First-principles data

* Ge₆SiC(010) surface (Cm), 7.5 Å film: HISS electron affinity χ 4.48 eV